With HSEsol, we obtain for O-site C complexed with a Na interstitial defect (C_O–Na_i) in alpha-quartz silica (space group P3_221, No. 154) (ground-state structure at each charge state q) (remark: not checked against measurements) a transition level ε(-/0) measured from the VBM of 4.29 eV, a shift per unit pressure of the (0/-1) defect level measured from the valence band edge, ET − EV of 10 meV/GPa and a ∂(E_CBM − ε(0/-1))/∂P of 94 meV/GPa. Calculations on an ordered monolayer of the amine C4H11N (R-NH2 → RNH2*, R = butyl) on clean copper (110) surface (areal density 5.58 nm⁻², 1-molecule supercell) with BEEF-vdW on rev-vdW-DF2 geometries (remark: not checked against measurements) yield a surface work function prior to functionalisation of 4.65 eV. Calculations on the elementary step CH3CH2OH* ⟶ CH3CH2O* + H* on a Ru(0001) surface precovered with hexafluoroacetylacetonate at 1.3 nm⁻² (1.59 nm² cell, hfac: hexafluoroacetylacetonate) with RPBE//rev-vdW-DF2 (remark: the barrier may be too high, as the path starts above the reactants' lowest state; any barrier to entering the layer is left out) yield an ETS − E(gas-phase reactant) of 0.95 eV. Calculations on the etch step CF3I(g) → CF3 (on 1 In) + I (on 1 As) (CF3I breaking its C-I bond) on bare InAs(110) (1.57 nm² cell) with rev-vdW-DF2//r²SCAN+rVV10 (remark: not checked against measurements) yield a barrier height measured from the adsorbed state of 0.83 eV, a saddle-point energy relative to the separated reactants of 0.29 eV and an Eb,rev of 0.88 eV. With RPBE//r²SCAN+rVV10, we obtain for the etch step (*Si)GeCl3 + HCl(g) → *SiH + GeCl4(g) (HCl breaking the last Ge-Si back bond; once the site has reacted with 2 Cl2; Ge in place of the reacting Si atom) on Si(100)-(2×1) slab fully Cl-capped at the dimers, one Cl per dimer atom (surface area of 1.18 nm² per cell) (remark: r2SCAN+rVV10 missed its lab check on barriers; includes the strain of a crowded layer) a saddle-point energy relative to the separated reactants of -0.17 eV and a barrier for the reverse step, starting from the adsorbed products of 3.36 eV. Calculations on a Cl atom (in Cl2Nb; bonded to Nb, and to Mo of the surface; one of 2 alike) of reacted NbCl5 (split into Cl2Nb (on Mo) and 3 × Cl (on Mo)) on bare Mo(110) surface (surface coverage 0.89 nm⁻²) with RPBE ΔSCF on r²SCAN+rVV10 geometries (remark: not checked against measurements; other products may be lower) yield a ΔEB(Cl 2p3/2) + Φ(adsorbate-free surface), relative to the average over 5 Cl bonded to Nb in gaseous NbCl5 of -2.26 eV. With ωB97M-V//ωB97X-D3(BJ), we obtain for the gas-phase dissociative ionization e⁻ + SnCl3(hfac) → SnCl3⁺ + hfac + 2 e⁻ (hfac: hexafluoroacetylacetonato) (remark: not checked against measurements) a thermodynamic energy threshold E_thr at 0 K of 11.70 eV. With DFT-LDA, we obtain for polar orthorhombic (Pca21) HfO2 with Al on 3.12% of the cation sites and V on 3.12% of the cation sites (all stresses relaxed to zero, one SQS model Hf30AlVO64, homogeneous (not domain-wall) switching with polar and spacer layers swapped) (remark: not checked against measurements) a barrier height for polarization switching of 90.0 meV per formula unit, a reaction energy of polarization switching, E_final − E_initial, without dopant rearrangement of -2.1 meV per formula unit and a spontaneous polarization Ps (half the switched charge along c) of 52.0 μC/cm². With optB88-vdW//rev-vdW-DF2, we obtain for the decomposition CH3N(CH3)CHC(CH3)O* → N(CH3)2* + CH3C(CH)O* on CuAl(001) in its η2 phase (Al/Cu-terminated, axes b < c < a) (remark: the same calculation in rev-vdW-DF2 missed its lab check) an activation energy from the adsorbed reactant of 0.57 eV. Calculations on near-surface O diffusion into the Si-terminated ZrSi2(021) slab (axes c < a < b, 1.6 O atoms/nm², from its most stable site up to 2.58 Å deep to that 2.58 to 5.16 Å deep) with rev-vdW-DF2 (remark: not checked against measurements; not the effective barrier, as the route passes a lower minimum that would trap the atom) yield an ETS − EIS without zero-point energy of 1.10 eV. Calculations on a C atom (bonded to 3 H and Al, and to Al of the surface) of intact adsorbed AlMe3 on clean amorphous Al2O3 (surface coverage 0.90 nm⁻²) with PBEsol ΔSCF on r²SCAN+rVV10 geometries (remark: not checked against measurements; one small patch, and a learned potential made the glass; at best metastable, as a reacted form is lower) yield a ΔEB(C 1s) relative to gaseous Me3Al (reference C bound to 3 H and Al) of 0.42 eV. Calculations on an ordered monolayer of the thiol C6H5F9S (R-SH → RS* + H*, R = 1H,1H,2H,2H-perfluorohexyl, H* on a surface anion) on bare (10-10)-oriented GaN surface with rev-vdW-DF2 (remark: this kind of calculation missed its lab check) yield a surface coverage that minimizes the energy per molecule (out of 2.03, 2.43 and 3.04) of 2.03 molecules/nm². Calculations on a shorted capacitor of tetragonal (P4mm) PbZr0.5Ti0.5O3 (001) between Rh(001) electrodes (16 cation planes thick, ending in (Zr,Ti)O2 below and PbO above, ordered alloy, fcc Rh strained to fit the film, single domain, polarized away from the top interface) with r²SCAN+rVV10 (remark: the same calculation in HSE06 missed its lab check; the electrode is strained by up to 6.0%; an interface reacted) yield an n-type Schottky barrier with polarisation pointing away from the interface of 1.18 eV, an n-type SBH (polarization into the interface) of 0.78 eV, a hole Schottky barrier height with polarization pointing away from the interface of 1.62 eV and a depth of the valence-band maximum below the electrode Fermi level (P toward the interface) of 2.03 eV. Calculations on an antiparallel bilayer of WGe2N4 with its upper layer shifted 5/6 of the cell's long diagonal from AbBcBbA AcCbCcA stacking (sites lettered from the bottom, anions in capitals, AbBcBbA BaAcAaB is at 1/3) with r²SCAN+rVV10 (remark: not checked against measurements) yield a relative energy with respect to AbBcBbA BaAcAaB stacking of 78.25 meV per unit cell and an interlayer spacing d (between the facing atomic planes) of 3.189 Å. Calculations on an O substitutional complexed with a Sn substitutional (O_C–Sn_C) in cubic diamond (carbon) (defect charge -2, near-Cs geometry, strictly C1) with DFT (r2SCAN) yield an O–C bond length at the defect of 1.259 Å and a net spin magnetic moment of 0 μB. Calculations on gaseous SiClI2 (name: chlorodiiodosilyl radical) with G0W0@ωB97X-D3(BJ)//ωB97X-D3(BJ) (remark: not checked against measurements) yield a vertical ionization energy from occupied level 1 (counted from the HOMO, degenerate levels as one) of 8.6 eV, a vertical ionization energy from occupied level 2 (counted from the HOMO, degenerate levels as one) of 9.9 eV, a vertical ionization energy from occupied level 3 (counted from the HOMO, degenerate levels as one) of 10.2 eV, a vertical ionization energy from occupied level 4 (counted from the HOMO, degenerate levels as one) of 10.6 eV, a vertical ionization energy from occupied level 5 (counted from the HOMO, degenerate levels as one) of 10.8 eV and a vertical ionization energy from occupied level 6 (counted from the HOMO, degenerate levels as one) of 11.1 eV. Calculations on Sc diffusion via vacancies in molybdenum disilicide (space group I4/mmm, No. 139) (at a Mo lattice site with a paired Mo vacancy, rich limits bounded by the pure elements or by spontaneously forming vacancies, no competing compounds included) with RPBE on r²SCAN geometries (remark: the same calculation in r2SCAN missed its lab check; may not be converged with the cell's size; an upper bound; diffusion in real samples may be far faster) yield a diffusion activation energy at the equilibrium vacancy concentration under Mo-rich conditions of 9.20 eV and a diffusion activation energy at the equilibrium vacancy concentration under Si-rich conditions of 7.82 eV. Calculations on (001)-oriented polar orthorhombic Hf0.5Zr0.5O2 (space group Pca2_1) between short-circuited (110)-oriented molybdenum electrodes (8 cation planes, ordered alloy film, bcc Mo strained in-plane to the film, monodomain with abrupt interfaces, P from cubic fluorite, top electrode's first atomic layer swapped entirely for Ru, up-polarized (toward the top interface)) with LDA on r²SCAN+rVV10 geometries (remark: not checked against measurements; an electrode reconstructed) yield an n-type barrier-height shift at the top interface compared with the unmodified one of 1.03 eV. With RPBE on rescaled rev-vdW-DF2 geometries, we obtain for interstitial Si beneath the Al-terminated (110) surface of γ-TiAl (indices of the four-atom cell, 1.5 Si atoms/nm², most stable site up to 2.15 Å deep) (remark: the same calculation in rev-vdW-DF2 missed its lab check on pure metals; a whole plane shifted sideways, so it may depend on the slab's size; metastable, as a structure with a displaced host atom lies over 1 eV lower) an absorption energy (Si taken from solid Si, negative if exothermic) of 1.86 eV. With DFT (r2SCAN), we obtain for Zr-site La complexed with O-site N (La_Zr–N_O) in monoclinic zirconia (ground-state structure at each charge state q) (remark: not checked against measurements) a transition level ε(+/3+) measured from the VBM of 0.82 eV, a shift per unit pressure of the (+3/+1) defect level measured from the valence band edge, ET − EV of -13 meV/GPa and a ∂(E_CBM − ε(+3/+1))/∂P of 14 meV/GPa. With r²SCAN+rVV10, we obtain for a surface Ti atom (bonded to 5 O, and to O of the adsorbate; 1.0 Å below the adsorbate-free surface's top heavy atom) beside the adsorbed product of the step H2O → OH* + H* (H2O dissociates at a bond to H) on bare TiO2 rutile (110) surface (surface coverage 0.87 nm⁻²) (remark: the product may have lower forms) a minimum bond distance r_min(Ti–O) of 1.96 Å, a largest bonded Ti–O distance of 2.27 Å and a length of the Ti-O bond to the adsorbed species of 1.81 Å. With LAK on r²SCAN geometries, we obtain for an O atom (bonded to 1 Ga and 3 Zn; 2.47 Å from the defect) at an O vacancy holding two H (charge +2; as one H on metal and a hydroxyl; the missing O was bonded to 2 In and 2 Zn; nearest metals In at 1.9 Å, Zn at 2.1 Å, Zn at 2.2 Å, Ga at 3.1 Å and In at 3.2 Å) in amorphous oxide with a metal composition of In:Ga:Zn = 1:1:4 (remark: such values missed their lab check; a learned potential made the glass) a ¹⁷O quadrupolar coupling constant C_Q of 2.82 MHz. Calculations on an In atom (bonded to 6 O; 3.76 Å from the defect) at an O vacancy with one H 3.9 Å away (charge -1; as H on metal; the missing O was bonded to 2 Ga and 1 Zn; the metals nearest to the vacant site are Ga at 1.3 Å, Ga at 2.1 Å, In at 2.1 Å, Ga at 3.3 Å and Ga at 3.4 Å) in amorphous oxide with a metal composition of In:Ga:Zn = 1:2:1 with DFT (r2SCAN) (remark: such values missed their lab check, which had only other elements; a learned potential made the glass; metals trap two of the electrons, and in HSE06 such forms are almost never as stable as charge +1) yield a nuclear quadrupole interaction constant C_Q(¹¹⁵In) of 225 MHz and an EFG asymmetry parameter η of 0.84. Calculations on an O vacancy with added F near the SiO2/Si(001) interface (model 3) (depth in a-SiO2 = 0.4 Å, relative to interface 1) with hybrid DFT (HSE06) (remark: one site in one model; the passivant doesn't stay bonded at the defect; its rebonding leaves an atom further out short of a bond; its depth differs with its charge; not checked against measurements) yield a passivation reaction energy referenced to molecular F2 (EF at Si mid-gap, negative = exothermic) of -3.66 eV and a ΔE_pass (from HF, 1/2 H2 released, EF at Si midgap, negative if exothermic) of -0.76 eV.